Task: estimate the r2SCAN meta-GGA result for the Σ21 (541)[-111] symmetric tilt grain boundary in diamond-cubic Si (remark: not checked against measurements; may depend on the cell's size).
Answer: work of separation W_sep to relaxed, clean crystal surfaces 2.86 J m-2